ZrO2:Al (monoclinic P21/c, Al = 6.25% of cations, compensating V_O = 1.56% of O sites, adjacent cation planes ⊥ polar-phase b filled sequentially with Al), fully relaxed Zr30Al2O63 supercell by r2SCAN+rVV10 -> average transverse effective charge Z*T of Al 3.44 e, average transverse effective charge Z*T of Zr 5.23 e, average transverse effective charge Z*T of O -2.60 e
wurtzite AlN with B on 25% of the cation sites, with the dopants confined to every second basal plane, stress-free, Al36B12N48 cell by r2SCAN+rVV10 -> mean Z*⊥(Al), perpendicular to c 2.55 e, mean c-axis Born effective charge of Al 2.77 e, mean Z*⊥(B), perpendicular to c 2.29 e, mean c-axis Born effective charge of B 2.24 e, mean Z*⊥(N), perpendicular to c -2.48 e, mean c-axis Born effective charge of N -2.64 e
AlN in the wurtzite structure with 12.5% Mg and 12.5% Hf cation substitution and with doped and dopant-free cation planes alternating along c, fully relaxed Al36Mg6Hf6N48 supercell by r2SCAN+rVV10 -> mean Z*⊥(Al), perpendicular to c 2.58 e, mean c-axis Born effective charge of Al 2.71 e, mean Z*⊥(Mg), perpendicular to c 1.86 e, mean c-axis Born effective charge of Mg 1.93 e, mean Z*⊥(Hf), perpendicular to c 3.58 e, mean c-axis Born effective charge of Hf 3.93 e
wurtzite-structure AlN alloyed with In at 8.33% cation-site occupancy, In atoms filling entire columns along c, fully relaxed Al44In4N48 supercell by r2SCAN+rVV10 -> mean Z*⊥(Al), perpendicular to c 2.55 e, mean c-axis Born effective charge of Al 2.66 e, mean Z*⊥(In), perpendicular to c 2.62 e, mean c-axis Born effective charge of In 3.11 e, mean Z*⊥(N), perpendicular to c -2.55 e, mean c-axis Born effective charge of N -2.70 e
wz-Al0.75Sc0.25N alloyed with P at an anion fraction of 2.08%, relaxed lattice parameters and positions (zero stress), one Al36Sc12PN47 SQS, no configurational averaging by r2SCAN+rVV10 -> mean Z*⊥(Al), perpendicular to c 2.62 e, mean c-axis Born effective charge of Al 2.71 e, mean Z*⊥(Sc), perpendicular to c 2.97 e, mean c-axis Born effective charge of Sc 3.37 e, mean Z*⊥(N), perpendicular to c -2.73 e, mean c-axis Born effective charge of N -2.88 e
wurtzite AlN with Ca on 8.33% of the cation sites and Si on 8.33% of the cation sites, (0001) film at -1% biaxial strain, one quasi-random Al40Ca4Si4N48 cell by r2SCAN+rVV10 -> mean Z*⊥(Al), perpendicular to c 2.55 e, mean c-axis Born effective charge of Al 2.69 e, mean Z*⊥(Ca), perpendicular to c 2.18 e, mean c-axis Born effective charge of Ca 2.22 e, mean Z*⊥(Si), perpendicular to c 3.10 e, mean c-axis Born effective charge of Si 3.31 e
wurtzite Al0.75Sc0.25N with substitutional Ca on 6.25% of cations, charge-compensated by N vacancies on 2.08% of the N sublattice, relaxed lattice parameters and positions (zero stress), one Al33Sc12Ca3N47 SQS, no configurational averaging by r2SCAN+rVV10 -> mean Z*⊥(Al), perpendicular to c 2.59 e, mean c-axis Born effective charge of Al 2.71 e, mean Z*⊥(Sc), perpendicular to c 2.99 e, mean c-axis Born effective charge of Sc 3.31 e, mean Z*⊥(Ca), perpendicular to c 2.27 e, mean c-axis Born effective charge of Ca 2.29 e
B-doped wurtzite Al0.75Sc0.25N with B on 8.33% of cation sites, (0001) film, biaxial strain ε = -2%, one quasi-random cation arrangement in an Al32Sc12B4N48 cell by r2SCAN+rVV10 -> mean Z*⊥(Al), perpendicular to c 2.61 e, mean c-axis Born effective charge of Al 2.74 e, mean Z*⊥(B), perpendicular to c 2.20 e, mean c-axis Born effective charge of B 2.70 e, mean Z*⊥(Sc), perpendicular to c 3.09 e, mean c-axis Born effective charge of Sc 3.20 e
Y-doped wurtzite AlN with Y on 41.7% of cation sites, relaxed lattice parameters and positions (zero stress), one Al28Y20N48 SQS, no configurational averaging by r2SCAN+rVV10 -> mean Z*⊥(Al), perpendicular to c 2.64 e, mean c-axis Born effective charge of Al 2.74 e, mean Z*⊥(Y), perpendicular to c 3.17 e, mean c-axis Born effective charge of Y 3.32 e, mean Z*⊥(N), perpendicular to c -2.86 e, mean c-axis Born effective charge of N -2.98 e
Li-Ti co-doped wurtzite AlN with 2.08% Li and 4.17% Ti on the cation sites, relaxed lattice parameters and positions (zero stress), one Al45Ti2LiN48 SQS, no configurational averaging by r2SCAN+rVV10 -> mean Z*⊥(Al), perpendicular to c 2.56 e, mean c-axis Born effective charge of Al 2.72 e, mean Z*⊥(Ti), perpendicular to c 3.25 e, mean c-axis Born effective charge of Ti 3.67 e, mean Z*⊥(Li), perpendicular to c 0.90 e, mean c-axis Born effective charge of Li 0.98 e
In-doped wurtzite AlN with In on 4.17% of cation sites, relaxed lattice parameters and positions (zero stress), one Al46In2N48 SQS, no configurational averaging by r2SCAN+rVV10 -> mean Z*⊥(Al), perpendicular to c 2.54 e, mean c-axis Born effective charge of Al 2.69 e, mean Z*⊥(In), perpendicular to c 2.60 e, mean c-axis Born effective charge of In 2.81 e, mean Z*⊥(N), perpendicular to c -2.54 e, mean c-axis Born effective charge of N -2.69 e
Cr-doped wurtzite AlN with Cr on 8.33% of cation sites, relaxed lattice parameters and positions (zero stress), one Al44Cr4N48 SQS, no configurational averaging by r2SCAN+rVV10 (remark: the cell is held, and may deform if free) -> mean Z*⊥(Al), perpendicular to c 2.58 e, mean c-axis Born effective charge of Al 2.73 e, mean Z*⊥(Cr), perpendicular to c 2.29 e, mean c-axis Born effective charge of Cr 2.22 e, mean Z*⊥(N), perpendicular to c -2.56 e, mean c-axis Born effective charge of N -2.69 e
tetragonal (P42/nmc) Hf0.5Zr0.5O2:Al with Al at a cation-site fraction of 6.25% and compensating V_O at an O-site fraction of 1.56%, Hf15Zr15Al2O63 SQS supercell, one configuration, matched to the polar phase's (111) plane at -2% biaxial strain, own lowest-energy orientation by r2SCAN+rVV10 (remark: the tetragonal cell is distorted, and is tetragonal only on average) -> average transverse effective charge Z*T of Al 3.31 e, average transverse effective charge Z*T of Hf 5.14 e, average transverse effective charge Z*T of Zr 5.26 e, average transverse effective charge Z*T of O -2.58 e
Gd-doped wurtzite AlN with Gd on 8.33% of cation sites, (0001) film, biaxial strain ε = +1%, one quasi-random cation arrangement in an Al44Gd4N48 cell by r2SCAN+rVV10 -> mean Z*⊥(Al), perpendicular to c 2.57 e, mean c-axis Born effective charge of Al 2.72 e, mean Z*⊥(Gd), perpendicular to c 3.16 e, mean c-axis Born effective charge of Gd 3.38 e, mean Z*⊥(N), perpendicular to c -2.62 e, mean c-axis Born effective charge of N -2.78 e
Yb-doped wurtzite AlN with Yb on 25% of cation sites, relaxed lattice parameters and positions (zero stress), one Al36Yb12N48 SQS, no configurational averaging by r2SCAN+rVV10 -> mean Z*⊥(Al), perpendicular to c 2.60 e, mean c-axis Born effective charge of Al 2.71 e, mean Z*⊥(Yb), perpendicular to c 2.93 e, mean c-axis Born effective charge of Yb 3.23 e, mean Z*⊥(N), perpendicular to c -2.68 e, mean c-axis Born effective charge of N -2.84 e
Mg-Ti co-doped wurtzite AlN with 8.33% Mg and 8.33% Ti on the cation sites, (0001) film, biaxial strain ε = -3%, one quasi-random cation arrangement in an Al40Mg4Ti4N48 cell by r2SCAN+rVV10 -> mean Z*⊥(Al), perpendicular to c 2.57 e, mean c-axis Born effective charge of Al 2.71 e, mean Z*⊥(Mg), perpendicular to c 1.82 e, mean c-axis Born effective charge of Mg 2.07 e, mean Z*⊥(Ti), perpendicular to c 3.44 e, mean c-axis Born effective charge of Ti 3.76 e
Al+Nb co-substituted HfO2 with the tetragonal P42/nmc structure (cation-site fractions: 6.25% Al, 6.25% Nb), Hf28Al2Nb2O64 SQS supercell, one configuration, matched to the polar phase's (001) plane at 0% biaxial strain, own lowest-energy orientation by r2SCAN+rVV10 (remark: the tetragonal cell is distorted, and is tetragonal only on average) -> average transverse effective charge Z*T of Al 3.25 e, average transverse effective charge Z*T of Hf 5.17 e, average transverse effective charge Z*T of Nb 6.06 e, average transverse effective charge Z*T of O -2.55 e
polar orthorhombic (Pca21) HfO2 with Al on 3.12% of the cation sites and V on 3.12% of the cation sites, relaxed lattice parameters and positions (zero stress), one Hf30AlVO64 SQS, no configurational averaging by r2SCAN+rVV10 -> average transverse effective charge Z*T of Al 3.51 e, average transverse effective charge Z*T of Hf 5.21 e, average transverse effective charge Z*T of V 5.66 e, average transverse effective charge Z*T of O -2.59 e
wurtzite AlN with Zn on 8.33% of the cation sites and Si on 8.33% of the cation sites, (0001) film at -3% biaxial strain, one quasi-random Al40Zn4Si4N48 cell by r2SCAN+rVV10 -> mean Z*⊥(Al), perpendicular to c 2.55 e, mean c-axis Born effective charge of Al 2.68 e, mean Z*⊥(Zn), perpendicular to c 1.65 e, mean c-axis Born effective charge of Zn 1.88 e, mean Z*⊥(Si), perpendicular to c 3.08 e, mean c-axis Born effective charge of Si 3.33 e
Sc-doped wurtzite AlN with Sc on 41.7% of cation sites, (0001) film, biaxial strain ε = +2%, one quasi-random cation arrangement in an Al28Sc20N48 cell by r2SCAN+rVV10 -> mean Z*⊥(Al), perpendicular to c 2.67 e, mean c-axis Born effective charge of Al 2.89 e, mean Z*⊥(Sc), perpendicular to c 3.01 e, mean c-axis Born effective charge of Sc 3.33 e, mean Z*⊥(N), perpendicular to c -2.81 e, mean c-axis Born effective charge of N -3.07 e
Nd-doped wurtzite AlN with Nd on 4.17% of cation sites, relaxed lattice parameters and positions (zero stress), one Al46Nd2N48 SQS, no configurational averaging by r2SCAN+rVV10 -> mean Z*⊥(Al), perpendicular to c 2.55 e, mean c-axis Born effective charge of Al 2.70 e, mean Z*⊥(Nd), perpendicular to c 3.44 e, mean c-axis Born effective charge of Nd 3.51 e, mean Z*⊥(N), perpendicular to c -2.59 e, mean c-axis Born effective charge of N -2.73 e
Al-doped polar orthorhombic HfO2 (Pca2₁) with Al on 6.25% of cation sites and charge-compensating vacancies on 1.56% of O sites, (001) film, biaxial strain ε = +2%, one quasi-random cation arrangement in a Hf30Al2O63 cell by r2SCAN+rVV10 -> average transverse effective charge Z*T of Al 3.32 e, average transverse effective charge Z*T of Hf 5.15 e, average transverse effective charge Z*T of O -2.56 e
wurtzite AlN with substitutional Ca on 18.8% of cations, charge-compensated by N vacancies on 6.25% of the N sublattice, relaxed lattice parameters and positions (zero stress), one Al39Ca9N45 SQS, no configurational averaging by r2SCAN+rVV10 -> mean Z*⊥(Al), perpendicular to c 2.51 e, mean c-axis Born effective charge of Al 2.59 e, mean Z*⊥(Ca), perpendicular to c 2.24 e, mean c-axis Born effective charge of Ca 2.43 e, mean Z*⊥(N), perpendicular to c -2.62 e, mean c-axis Born effective charge of N -2.73 e
wurtzite AlN with Li on 12.5% of the cation sites and Hf on 25% of the cation sites, stress-free, one quasi-random Al30Hf12Li6N48 cell by r2SCAN+rVV10 -> mean Z*⊥(Al), perpendicular to c 2.65 e, mean c-axis Born effective charge of Al 2.87 e, mean Z*⊥(Li), perpendicular to c 0.91 e, mean c-axis Born effective charge of Li 1.04 e, mean Z*⊥(Hf), perpendicular to c 3.56 e, mean c-axis Born effective charge of Hf 4.18 e
wurtzite Al0.75Sc0.25N with substitutional Zn on 18.8% of cations, charge-compensated by N vacancies on 6.25% of the N sublattice, relaxed lattice parameters and positions (zero stress), one Al27Sc12Zn9N45 SQS, no configurational averaging by r2SCAN+rVV10 -> mean Z*⊥(Al), perpendicular to c 2.58 e, mean c-axis Born effective charge of Al 2.61 e, mean Z*⊥(Zn), perpendicular to c 1.60 e, mean c-axis Born effective charge of Zn 1.92 e, mean Z*⊥(Sc), perpendicular to c 2.99 e, mean c-axis Born effective charge of Sc 3.35 e